Crystal	Space group	Case	Theory	Spin density integrated over the atom's Voronoi cell [electrons]
monoclinic HfO2	P21/c	Os on Hf's site, charge +1, spin 3/2, about C1 symmetry, nucleus: Os with 6 O at 1.89 to 2.05 Å, part of the defect and with the most spin	r2SCAN on HSE06 geometries	2.036